MgNiO2 (space group No. 227), temperature: 300 | Boltzmann equation in r2SCAN+U (remark: without scattering by spins) | average κ_lat (r2SCAN+U, 300 K): 24.8 W/mK | lattice thermal conductivity along the least conductive direction at room temperature (BTE, r2SCAN+U): 24.84 W/mK | r2SCAN+U Boltzmann-transport phonon thermal conductivity anisotropy factor (highest/lowest direction) at room temperature: 1.00
bismuth tellurium iodide (space group No. 166) | r2SCAN+rVV10 | G: 10 GPa | tensile modulus: 26 GPa
B11 TiCu | HSE06 | bulk modulus K at the HSE06 level: 140 GPa | G_HSE06: 69 GPa | elastic modulus E at the HSE06 level: 178 GPa [experiment: TiCu (amorphous): Young's modulus = 96.7 GPa (293 K)]
Ta2WMo3N2 (space group No. 99) | r²SCAN | average volume per atom: 13.2 Å^3/atom
HfNb5 (space group No. 164) | r2SCAN with the coupling to phonons | linear specific heat coefficient at the r2SCAN level: 61.72 mJ/(mol K²)
CuSi2N3 (space group Cmc21) | r2SCAN+rVV10 | bulk modulus: 193 GPa
Ac2BiO2 (space group No. 64), (310) slab | r2SCAN+rVV10 | surface energy per unit area: 0.94 J/m2
TmPdSn (space group No. 62), (101) slab | r²SCAN | surface energy per unit area: 1.12 J/m2
Ca2Mg3WC4 (space group P-3m1) | r2SCANh | net magnetization: 0.00 μB/atom
K2TlP7 (space group No. 9), (010) slab | r2SCAN+rVV10 | surface energy per unit area: 0.27 J/m2
Cd5GeAs2S4 (space group P-4m2) | r²SCAN | net magnetization: 0.00 μB/atom
RaMnO3 (space group P63/mmc) | HSE06 | calculated minimum direct band gap: 4.00 eV